Simulation summary

Within PBE, cubic lanthanum aluminium oxide (#221) (ε = +3% along [110], all other strain components zero) is found to have a hole effective mass mh* harmonically averaged over directions of 0.937 m_0, a strain energy of 10.57 meV/atom and a uniaxial stress (+ tensile, − compressive) of 10.25 GPa. Ga4TeSe2S (#156) was studied in LDA, where its hole effective mass mh* harmonically averaged over directions equals 0.229 m_0. AlGaB2N4 (#38) (+2% axial strain in the [001] direction) was studied in PW91, where its hole effective mass mh* harmonically averaged over directions equals 0.636 m_0. Within LDA (VWN), SiSSe (#156) is found to have a hole effective mass mh* harmonically averaged over directions of 0.519 m_0.